DFT results

r2SCAN+rVV10 gives a loss peak (mostly the O-H stretch of hydrogen-bonded OH bonded to Al and In) in the infrared difference spectrum (after less before, reacting groups only, field normal to the surface, 20 cm-1 line width) of the step O-AlCl2* + H2O → O-AlCl(OH)* + HCl (earlier: AlCl3 monomer binds at O-H and loses Cl as HCl) on a-InGaZnO4 with 6.9 surface OH sites per nm² (1.2 nm² cell) (remark: such values missed their lab check in r2SCAN+rVV10; one small patch, and a learned potential made the glass; noisy force constants; the product may have lower forms) a band position (harmonic approximation) of 3057 1/cm.

rev-vdW-DF2 gives the band of the antisymmetric Mo-F stretch of F bonded to Mo (the lower in wavenumber of 2 such; one mode per cell) at the reacting site after the step MoF6 → MoF5* + F* on adsorbate-free Ir(111) (1.0 nm² cell) (remark: such values missed their lab check in r2SCAN+rVV10; the product may have lower forms) a band position (harmonic approximation) of 624 1/cm.

DD-RSH-CAM gives the platinum interstitial (Pt_{i}) in ferroelectric LiNbO3 (remark: a lower state may be missing; a charge may not be stable; the guest may have taken a host atom's site; this method missed its lab check on levels) a free-to-bound emission linewidth at 300 K (hole capture in charge state +3) of 0.88 eV.

rev-vdW-DF2 on r2SCAN+rVV10 geometries predicts that one vanadium atom on free-standing monolayer 1H-MoSe2 with oxygen in place of one selenium of the upper face (remark: not checked against measurements; a trap on the path costs more to leave; assumes that the spin changes freely) has a penetration barrier from above, relative to the landing site of 1.42 eV and an energy barrier for penetration through the sheet from below, measured from the landing site of 1.06 eV.

DD-PBE0 on HSE06 geometries predicts that a complex of a tungsten-on-hafnium substitution and an aluminum-on-hafnium substitution (WHf–AlHf) in ordered Hf0.5Zr0.5O2 (Pc) (polar orthorhombic phase, Hf and Zr in alternate (001) planes, charge -2, spin 3/2, about C1 symmetry, nucleus: W with 6 O at 2.07 to 2.17 Å, part of the defect and with the most spin) has an integrated spin magnetization in the atom's Voronoi volume of 2.186 electrons.

HISS predicts that a near-interface interstitial H atom in the Al2O3-on-Al0.25Ga0.75N(0001) stack (5.1 Å into the amorphous Al2O3 from interface 1, the Ga face, (0001), of Al0.25Ga0.75N against Al2O3, bonded to 1 O at charge +1, bonded to 2 Al at charge -1) (remark: one site in one model; its depth differs with its charge; the same calculation in HSE06 missed its lab check) has a trap energy ET − EV for the +1/-1 transition, with respect to the Al0.25Ga0.75N valence band of 3.72 eV.

rev-vdW-DF2 gives In-for-P substitution in suspended monolayer black phosphorus a favored charge state with the Fermi energy at the gap centre of 0.00 e.

collision-limit rate theory on ωB97M-V//ωB97X-D3(BJ) predicts that the homogeneous gas-phase protolytic reaction between Ti(NH2)F3 and NH3 producing Ti(NH2)2F2 and HF (remark: this method missed its lab check on rates; no saddle was found, and the real rate may be far lower) has a decadic logarithm of an upper limit on the reaction rate constant in cm³ per molecule per second at 100 °C in the high-pressure limit of -23.4, a decadic logarithm of an upper limit on the reaction rate constant in cm³ per molecule per second at 200 °C in the high-pressure limit of -20.4, a decadic logarithm of an upper limit on the reaction rate constant in cm³ per molecule per second at 300 °C in the high-pressure limit of -18.4 and a decadic logarithm of an upper limit on the reaction rate constant in cm³ per molecule per second at 400 °C in the high-pressure limit of -16.9.